DFT results

CoAgAl2 (P4/mmm), -3% biaxial strain in the (001) plane by GGA-PBEsol -> cell volume per atom 13.4 Å³ per atom
Pb2TaSnO6 (P4/mmm), at 2.5 GPa by PET-OMAD-S (machine-learned potential) -> cell volume per atom 13.3 Å³ per atom
triclinic AgInSTe (P1), ordered P1 structure with 58% unlike-atom pairs by MACE-MPA-0+D3(BJ) (machine-learned potential) -> cell volume per atom 28.6 Å³ per atom
orthorhombic CuSnAlAs₂ (Pmmm) by SevenNet-l3i5 (machine-learned potential) -> cell volume per atom 24.0 Å³ per atom
cubic Ag₂NiSn (F4̄3m), uniaxially strained by -1.5% along [001] by WC -> cell volume per atom 16.5 Å³ per atom
orthorhombic Fe₂PtNi (Pmmm) by GGA-PBEsol -> cell volume per atom 12.2 Å³ per atom
tetragonal HfPbSi₂O₈ (I4̄m2) by MACE-MPA-0 (machine-learned potential) -> cell volume per atom 11.6 Å³ per atom
orthorhombic Ga₃AlP₄ (Pmm2) by GFN1-xTB (tight binding) -> cell volume per atom 22.2 Å³ per atom